formula; space group; case; theory; remark; result
cristobalite-like GeSe2; I-42d; Sn on Se's site; HSE06 hybrid DFT; -; "highest stable charge 2 e; lowest stable charge -2 e"
amorphous InGaO_x (In/Ga = 3/1); -; "O atom (bonded to 3 Ga; 3.02 Å from the defect) at an O vacancy (charge 0; the missing O was bonded to 1 In and 2 Ga; nearest metals Ga at 1.5 Å, In at 1.9 Å, Ga at 2.4 Å, Ga at 2.7 Å and Ga at 3.5 Å)"; HSE06 on r2SCAN geometries; "such values missed their lab check; a learned potential made the glass"; quadrupole coupling C_Q of ¹⁷O 7.30 MHz